Sm<sub>2</sub>S<sub>3</sub> [Pnma], (001) surface, 7.5 Å film / PBEsol / density of states within about 0.4 eV of the Fermi level 2.928 states/eV per atom / spin polarisation near the Fermi level 99.67 % / largest spin moment on one atom 5.194 μB
Hf<sub>2</sub>Zr<sub>3</sub>N<sub>4</sub> [P-3m1], neutral V<sub>Zr</sub> center (3-fold site), 36-atom cell / HISS / density of states within about 0.4 eV of the Fermi level 0.318 states/eV per atom
Ni<sub>3</sub>Zn<sub>2</sub>B [C2/m], Ga<sub>B</sub> center, 1 in 6 / HISS / density of states within about 0.4 eV of the Fermi level 0.267 states/eV per atom
Ag<sub>6</sub>Al [C2/m], Pt<sub>Ag</sub> center (next to 11 Ag and 1 Al), 1 in 24 / BEEF-vdW / density of states within about 0.4 eV of the Fermi level 0.284 states/eV per atom